Simulation summary

According to HISS, Ni3V in Fmmm has a computed band gap Eg of 0.00 eV.

According to r2SCAN meta-GGA, ZnCu2Mg3Si2 in P3m1 (in the Mg3Ir2ZnSi2 lattice) has an electronic density of states near the Fermi level (within about 0.2 eV) of 0.260 states/eV per atom.

According to SevenNet-0 (machine-learned potential), Ag2CuC3N3S3 in Cm has a heat of formation of 0.15 eV atom⁻¹.

According to SevenNet-0 (machine-learned potential), InCsBr3 in Imm2 ((001) in-plane biaxial strain of -3%) has a ΔE vs. the undeformed cell of 4.451 meV atom⁻¹ and an average in-plane stress (σxx + σyy)/2 (tensile > 0) of -0.560 GPa.